Computed values

bare Ru(0001) surface, reaction [C9H21NO3Si]H* + Ru(EtCp)2 → [C9H21NO3Si]Ru(EtCp)* + EtCpH (Ru(EtCp)2 = bis(ethylcyclopentadienyl)ruthenium) at a full inhibitor layer of (3-aminopropyl)triethoxysilane (bound by APTES → SiC9H22NO3* + ½ H2; 1.3 per nm²), surface cell area 1.57 nm², p = 10 Pa by transition-state theory on optB88-vdW//r2SCAN+rVV10 (remark: not checked against measurements; from a constrained structure, not a true saddle; the final products' energy is unknown; with estimated vibrations) -> log10 of net reaction events per site per second at 150 °C, disregarding competing reactions -17.0, log10 of net reaction events per site per second at 250 °C, disregarding competing reactions -14.0, log10 of net reaction events per site per second at 350 °C, disregarding competing reactions -12.0
clean TiN(100) surface, reaction Ru(EtCp)(NC4H4) → C11H12NRu* + H* (by C-H scission, on the surface's metal atoms; Ru(EtCp)(NC4H4) = (ethylcyclopentadienyl)(pyrrolyl)ruthenium), surface cell area 1.16 nm², p = 10 Pa by transition-state theory on r2SCAN+rVV10 (remark: this method missed its lab check on sticking probabilities; a lower, reacted state exists; a structure isn't fully relaxed; assumes that the H is carried off) -> log10 of net reaction events per site per second at 150 °C, disregarding competing reactions -9.9, log10 of net reaction events per site per second at 250 °C, disregarding competing reactions -5.5, log10 of net reaction events per site per second at 350 °C, disregarding competing reactions -2.4, log10 of net reaction events per site per second at 450 °C, disregarding competing reactions -0.2
amorphous HfO2 with 6.7 F per nm², reaction Hf(NMe2)4 → Hf(NMe2)3* + NMe2* (Hf(NMe2)4 = tetrakis(dimethylamido)hafnium), 1.19 nm² cell, gas at 10 Pa by transition-state theory on rev-vdW-DF2//r2SCAN+rVV10 (remark: this method missed its lab check on sticking probabilities; a lower path may exist; one patch of a glass that a learned potential made; the product can fall back, so it assumes a further step that takes 1 s; the saddle may be that of another motion; the slab has a lower form) -> log10 of net reaction events per site per second at 150 °C, disregarding competing reactions 1.9, log10 of net reaction events per site per second at 250 °C, disregarding competing reactions 2.9, log10 of net reaction events per site per second at 350 °C, disregarding competing reactions 0.8, log10 of net reaction events per site per second at 450 °C, disregarding competing reactions -1.8
bare W(110) surface, reaction [C6H6N]* + Si(OH)(OtBu)3 → OH* + [C6H6N]Si(OtBu)3* (Si(OH)(OtBu)3 = tris(tert-butoxy)(hydroxy)silane) at a full inhibitor layer of aniline (bound by aniline → C6H6N* + ½ H2; 2.7 per nm²), surface cell area 1.48 nm², p = 10 Pa by transition-state theory on optB88-vdW//r2SCAN+rVV10 (remark: not checked against measurements; an unconfirmed saddle; the product can fall back, so it assumes a further step that takes 1 s; with estimated vibrations) -> log10 of net reaction events per site per second at 150 °C, disregarding competing reactions -7.8, log10 of net reaction events per site per second at 250 °C, disregarding competing reactions -8.4, log10 of net reaction events per site per second at 350 °C, disregarding competing reactions -9.7